Calculations on a surface Ti atom (bonded to 5 O, and to Cl of the adsorbate; 0.4 Å below the adsorbate-free surface's top heavy atom) beside reacted SiMe3Cl (split into C3H9Si (on O) and Cl (on Ti)) on bare anatase TiO2(101) (coverage 0.86 per nm²) with r2SCAN+rVV10 (remark: other products may be lower) yield a shortest Ti-O bond distance of 1.82 Å, a largest bonded Ti–O distance of 2.11 Å and a d(Ti–Cl_ads) of 2.26 Å.

With scalar-relativistic Hartree-Fock, we obtain for a neutral P atom interacting with a neutral Te atom in vacuum (lowest-energy electronic solution found, head-on encounter, energy as ECM) (remark: not checked against measurements) a r_min at 1 eV of 1.934 Å, a r_min at 3 eV of 1.823 Å, a r_min at 10 eV of 1.631 Å, a r_min at 30 eV of 1.397 Å, a r_min at 100 eV of 1.084 Å and a r_min at 300 eV of 0.816 Å.

With r2SCAN+rVV10, we obtain for monoclinic P21/c Hf0.5Zr0.5O2 with 18.8% cation-site Er doping and 4.69% of O sites vacant for charge compensation (no applied stress, one SQS realization with cell contents Hf13Zr13Er6O61) a ⟨ε^S⟩, static relative permittivity of 17.5, a lowest principal low-frequency permittivity at constant strain, electronic plus ionic of 15.5, an intermediate principal value of the clamped static dielectric tensor of 18.0 and a largest principal static dielectric constant at fixed strain of 19.0.

Calculations on oxygen interstitial (O_i) in a-In-Ga-Zn-O with In:Ga:Zn = 1:4:1 (site with a peroxide configuration at q = 0, O–Ga bonds of 1.92 and 1.95 Å on one O, O–Zn of 2.07 Å and O–In of 2.25 Å on the other) with DD-PBE0 (remark: a learned potential made the glass; not checked against measurements, and a related check on crystals missed; a single hole may be bound too weakly; one site in one model) yield a (0/-) acceptor level below the conduction band of 1.68 eV, a (-/2-) double acceptor level below the conduction band of 2.02 eV, a (0/-) acceptor level above the valence band of 2.66 eV and a (-/2-) double acceptor level above the valence band of 2.32 eV.